Zr2FePt9 (P4/mmm), neutral Pt vacancy (site 3 of 4), 24-atom cell, from the pure elements by PET-OMat-S (machine-learned potential) (remark: not the ground state) -> formation enthalpy 2.1 eV
Ga₃AlAs₂Sb₂ (P1), neutral gallium-on-arsenic antisite defect (next to 1 Al and 3 Ga), supercell size: 32 atoms, reference: pure elements by PET-OMat-S (machine-learned potential) -> formation enthalpy 1.6 eV
BaZnO₂ (Cmcm), neutral missing oxygen atom (site 2 of 2), supercell size: 32 atoms, reference: pure elements by DFT-PBEsol -> formation enthalpy 4.5 eV
Hf4CuZn (P4/mcc), neutral Zn-on-Hf antisite, 24-atom cell, from the pure elements by BLYP (remark: doubtful: it includes the strain energy of another functional's geometry) -> formation enthalpy 0.1 eV
Sc3Ge2 (R-3), neutral Sc vacancy (13-fold site), 30-atom cell, Sc-rich by r2SCAN+rVV10 -> formation enthalpy 2.5 eV
Hf₂Pt₉Ga (P4/mmm), neutral missing platinum atom (site 3 of 4), supercell size: 24 atoms, reference: pure elements by optB88-vdW (remark: doubtful: it includes the strain energy of another functional's geometry) -> formation enthalpy 2.0 eV
Hf5S3Se5Te2 (P3m1), neutral Se-on-S antisite (site 3 of 3), 45-atom cell, from the pure elements by PET-MAD-S 1.6 (machine-learned potential) (remark: doubtful: it includes the strain energy of another functional's geometry) -> formation enthalpy 0.4 eV
SrAuF₄ (I4/mcm), neutral missing strontium atom, supercell size: 24 atoms, reference: pure elements by DFT-r2SCAN (remark: doubtful) -> formation enthalpy 8.7 eV
TaMoCo₄ (C2/m), neutral tantalum-on-cobalt antisite defect (site 3 of 3), supercell size: 36 atoms, reference: pure elements by DFT-r2SCAN -> formation enthalpy 0.2 eV
MgCdZn₆Se₈ (P-4m2), neutral missing zinc atom (site 1 of 2), supercell size: 32 atoms, reference: pure elements by DFT-r2SCAN -> formation enthalpy 3.8 eV
Ti₂Ir₃Rh₃ (P-6m2), neutral missing rhodium atom, supercell size: 24 atoms, reference: pure elements by r2SCAN+rVV10 -> formation enthalpy 2.6 eV
Pt₂GaSi (P2₁/m), neutral gallium interstitial, supercell size: 32 atoms, reference: pure elements by DFT-r2SCAN -> formation enthalpy 2.6 eV
Hf₃Pd₂Al₇ (C2/m), neutral missing hafnium atom (16-fold site), supercell size: 36 atoms, reference: pure elements by PET-OMAD-S (machine-learned potential) -> formation enthalpy 3.1 eV
Sc₄Pt₂AuAg (R-3m), neutral missing platinum atom, supercell size: 32 atoms, reference: pure elements by DFT-r2SCAN -> formation enthalpy 3.1 eV
La₂AgBi (P4/mmm), neutral missing bismuth atom, supercell size: 32 atoms, reference: pure elements by PET-OMAD-S (machine-learned potential) -> formation enthalpy 2.6 eV
Sr2Ca6IrPd (Fm-3m), neutral Sr vacancy, 30-atom cell, from the pure elements by DFT-PBEsol -> formation enthalpy 0.8 eV
TeO₃ (P6₃22), neutral interstitial hydrogen atom, O-rich environment, 48 atoms per supercell by DFT (LDA) (remark: doubtful: it includes the strain energy of another functional's geometry) -> formation enthalpy -1.6 eV
HfNbNiSi₂ (C2/m), neutral hafnium interstitial, supercell size: 30 atoms, reference: pure elements by DFT-HSE06 (remark: doubtful: it includes the strain energy of another functional's geometry) -> formation enthalpy 5.2 eV
ordered In₀.₅Ga₀.₅N (Cc), neutral interstitial copper atom, supercell size: 32 atoms, reference: pure elements by r2SCAN+D3(BJ) -> formation enthalpy 4.1 eV
Ag₂MnGeS₄ (I-4), neutral interstitial copper atom, supercell size: 32 atoms, reference: pure elements by DFT-r2SCAN -> formation enthalpy 1.5 eV
Ag₂HfCl₆, neutral missing hafnium atom in a sheet, supercell size: 36 atoms, reference: pure elements by DFT-r2SCAN -> formation enthalpy 10.8 eV
Ga₃Al₂N₂P₃ (I-4m2), neutral nitrogen-on-phosphorus antisite defect (next to 4 Ga), supercell size: 50 atoms, reference: pure elements by PET-OMat-S (machine-learned potential) -> formation enthalpy -0.1 eV
Pt₉NiSi₅ (I-4m2), neutral missing silicon atom (site 1 of 3), supercell size: 30 atoms, reference: pure elements by DFT-PBEsol -> formation enthalpy 2.7 eV
hP16-WB₃ (P6₃/mmc), neutral tungsten interstitial, B-rich environment, 48 atoms per supercell by DFT-HSE06 (remark: doubtful: it includes the strain energy of another functional's geometry) -> formation enthalpy 2.9 eV